First-principles data

| Crystal | Symmetry | System | Method | Remark | Average distance from the dopant site to its 8 nearest neighbors [Å] |
|---|---|---|---|---|---|
| strontium orthostannate | Cmce | indium replacing strontium, sublattice concentration 1/8 | HSE06 | doubtful: a label or description may not fit the structure that was computed | 2.781 |